Formula & Symmetry & System & Theory & Remark & Isotropic hyperfine coupling A$_{iso}$ of the ⁷³Ge nucleus [MHz] & Anisotropic ⁷³Ge hyperfine coupling constant b (A∥ = a + 2b) [MHz] \\
\hline
zinc-blende SiGe & - & vacant Si site, an ordered alloy, charge -2, spin 1, about C3v symmetry, nucleus: Ge with 4 Si at 2.40 to 2.42 Å, 4.12 Å from the atom with the most spin, mean of 6 alike & PBEsol on HSE06 geometries & the ground state is unsure; the isotropic part lacks core polarization & -3.31 & -0.79 \\
diamond-cubic Ge & Fd-3m & vacancy of Ge next to a vacancy of Ge, at the measured lattice, charge -3, spin 1/2, about C1 symmetry, nucleus: Ge with 4 Ge at 2.46 to 2.52 Å, 5.63 Å from the atom with the most spin & DD-PBE0 on HSE06 geometries & probably depends on the cell's size; sensitive to the k-mesh; rough, as it's sensitive to the k-mesh; the isotropic part lacks core polarization & -17.4 & -1.22 \\